First-principles data

P-decorated Σ5 (210)[001] symmetric tilt GB in face-centred cubic Ir, substitutional at Ir site, 3.03 solute atoms/nm²
functional: r2SCAN
minimum P-Ir internuclear distance: 2.28 Å
Bader partial charge on the P solute: 0.21 e
change in grain boundary normal expansion with respect to the clean boundary: -0.16 Å